| formula | space group | system | theory | average outward displacement of the defect's nearest neighbors [Å] | maximum atomic displacement in the host lattice [Å] |
|---|---|---|---|---|---|
| Mg3Cd2Zn3Se8 | Cmm2 | neutral Mg-on-Cd antisite (site 1 of 2), 32-atom cell | DFT (PBEsol) | -0.056 | 0.067 |
| AlAs | - | neutral Al vacancy, 54-atom cell | DFT (PBE) | -0.080 | 0.080 |
| TiNbCN | R3m, rhombohedral | neutral C on the N site, 28-atom cell | DFT (PBE) | -0.030 | 0.039 |
| Ge2SiN4 | I-42d | neutral Si vacancy, 28-atom cell | DFT (PBEsol) | 0.060 | 0.130 |
| V₆GaGe | Pm-3, cubic | neutral Ge vacancy, 32-atom cell | DFT (PBEsol) | 0.014 | 0.037 |
| NbMoSe₄ | P-6m2, hexagonal | neutral Se vacancy (next to 3 Nb), 24-atom cell | PBE+D3(BJ) | 0.156 | 0.287 |
| HfZrO4 | P21/m | neutral Zr-on-Hf antisite, 24-atom cell | DFT (PBE) | 0.014 | 0.015 |
| Au3AgIn | P3m1 | neutral Au vacancy (next to 3 Ag, 6 Au and 2 In), 30-atom cell | DFT (LDA) | -0.142 | 0.523 |
| Ta2PdS6 | C2/m | neutral Ta vacancy, 27-atom cell | PBE+D3(BJ) | -0.138 | 1.464 |
| TiMoN₂ | P-3m1, trigonal | neutral Ti vacancy, 36-atom cell | DFT (r2SCAN) | 0.103 | 0.160 |
| CdZnSiO4 | I212121 | neutral Cd vacancy, 28-atom cell | DFT (PBEsol) | 0.018 | 0.158 |
| GeSi₅N₈ | R-3m, rhombohedral | neutral Si vacancy (4-fold site), 28-atom cell | DFT (PBE) | 0.204 | 0.238 |
| WMoSe₂Te₂ | P-6m2, hexagonal | neutral W vacancy, 24-atom cell | rev-vdW-DF2 | -0.102 | 0.296 |
| Ba2BiSbO4Cl2 | Amm2 | neutral Ba vacancy (site 1 of 2), 30-atom cell | DFT (r2SCAN) | 0.165 | 0.858 |
| W₂MoN₃ | Amm2, orthorhombic | neutral Mo on the W site (site 2 of 2), 30-atom cell | DFT (r2SCAN) | 0.032 | 0.040 |
| tausonite (SrTiO₃) | - | neutral Sr vacancy, 40-atom cell | DFT (r2SCAN) | 0.079 | 0.079 |
| IrNiSi₂ | Pmm2, orthorhombic | neutral Ni on the Si site (next to 2 Ir, 4 Ni and 6 Si), 32-atom cell | DFT (PBEsol) | -0.016 | 0.151 |
| HfTa₂Si₆ | C222, orthorhombic | neutral Ta vacancy, 36-atom cell | DFT (r2SCAN) | -0.056 | 0.144 |
| 2H-MoS₂ | - | neutral Mo on the S site, 24-atom cell | rev-vdW-DF2 | -0.059 | 0.084 |
| MgCdZn₄O₆ | P3m1, trigonal | neutral O vacancy (site 1 of 6), 36-atom cell | DFT (LDA) | -0.257 | 0.318 |
| Sn2GeSiO8 | C2/m | neutral Si-on-Sn antisite, 36-atom cell | DFT (PBE) | -0.197 | 0.237 |
| ScGeBi₃Te₇ | P3m1, trigonal | neutral Te vacancy (site 7 of 7), 36-atom cell | r2SCAN+rVV10 | 0.281 | 0.287 |
| TiAlO₃ | R3c, rhombohedral | neutral Ti vacancy, 40-atom cell | DFT (PBEsol) | 0.136 | 0.187 |
| Ag5Pb2O6 | P-31m | neutral Pb-on-Ag antisite (3-fold site), 26-atom cell | DFT (r2SCAN) | -0.083 | 0.491 |
| Ga₂PAs | R3m, rhombohedral | neutral As vacancy (site 1 of 2), 32-atom cell | DFT (LDA) | -0.162 | 0.213 |
| Pb₂TiSnO₆ | I4mm, tetragonal | neutral Pb vacancy, 30-atom cell | DFT (PBEsol) | 0.075 | 0.160 |
| BaCdPF | P4/nmm, tetragonal | neutral F vacancy, 32-atom cell | DFT (r2SCAN) | 0.110 | 0.111 |
| Cd₄MnS₅ | Cm, monoclinic | neutral S vacancy (site 1 of 5), 30-atom cell | DFT (PBEsol) | -0.421 | 0.681 |
| SrCu₂Sb₂ | P4/nmm, tetragonal | neutral Sb vacancy (4-fold site), 30-atom cell | DFT (PBEsol) | 0.086 | 0.153 |
| Hf₃Si₃P₈ | Imm2, orthorhombic | neutral P vacancy (site 2 of 4), 28-atom cell | DFT (LDA) | 0.118 | 1.249 |
| K2PtBr4 | P4/mmm | neutral Pt-on-Br antisite, under +2.4% of biaxial strain in the (001) plane (on the ordered crystal's own axes), 28-atom cell | DFT (PBE) | -0.077 | 0.077 |
| PdNi₂ | P-3m1, trigonal | neutral Pd vacancy, 27-atom cell | DFT (PBE) | -0.043 | 0.062 |